Calculated properties

1. loss of one N atom from adsorbed CH3CH(CH3)NCHCHN to the Ni/Si-terminated NiSi(111) surface, leaving CH3CH(CH3)NCHCH* and N*: RPBE//rev-vdW-DF2 (remark: not checked against measurements) reaction energy (each species adsorbed separately) -0.64 eV
2. hydroxylated monoclinic HfO2(-111) surface (2.3 terminal OH/nm², 2.3 bridging OH/nm²), Hf atom (in ClHHfO; bonded to O and Cl, and to 2 O of the surface) of the adsorbed product of the step (O)2HfCl2* + H2O → (O)2HfCl(OH)* + HCl (earlier: HfCl4 binds at O-H and loses Cl as HCl, then the grafted group loses Cl as HCl to another O-H), coverage = 0.76/nm2: r2SCAN+rVV10 (remark: the product may have lower forms) bond length Hf-O 2.02 Å, bond length Hf-Cl 2.36 Å, shortest bond length Hf-O (to the surface) 1.88 Å, longest bond length Hf-O (to the surface) 1.91 Å, height above the adsorbate-free surface's top heavy atom 0.8 Å
3. fluorine substituting for oxygen in amorphous InGaZnO4, O site with bonds of 1.86 Å to Ga, 2.17 Å to In, and 2.18 and 2.19 Å to Zn before substitution: HSE06 (remark: a learned potential made the glass; not checked against measurements; one site in one model) reaction energy of filling the O vacancy (negative if favourable) (from ½F2, charge 0 when empty and +1 when filled, Fermi level at the conduction band minimum) -4.39 eV, reaction energy of filling the O vacancy (negative if favourable) (from ½F2, charge +2 when empty and +1 when filled, Fermi level at the conduction band minimum) -4.45 eV
4. SiO2 on Si(110) (model 2), Si dangling bond (backed by three O) (charge +1; 3.2 Å into the amorphous SiO2 from the interface; nearest its centre are Si at 0.0 Å, O at 1.6 Å and O at 1.6 Å) in a stack: PBEsol on HSE06 geometries (remark: atoms' shifts narrowly missed their lab check; one small model of the interface) initial-state Si 2p binding-energy shift caused by the defect (one atom 3.1 Å from the defect's centre) 0.69 eV, initial-state Si 2p binding-energy shift caused by the defect (one atom 3.2 Å from the defect's centre) 0.66 eV, initial-state Si 2p binding-energy shift caused by the defect (one atom 3.3 Å from the defect's centre) 0.84 eV, initial-state Si 2p binding-energy shift caused by the defect (one atom 3.4 Å from the defect's centre) 1.73 eV, initial-state O 1s binding-energy shift caused by the defect (one atom 3.6 Å from the defect's centre) 0.61 eV, initial-state O 1s binding-energy shift caused by the defect (one atom 3.7 Å from the defect's centre, the lower in value of 2 sorts there) 0.99 eV